Ta12O29 (C2/m) | DFT (r2SCAN) | rms displacement along one axis at 298 K (Ta) 0.059 Å | rms displacement along one axis at 298 K (O) 0.087 Å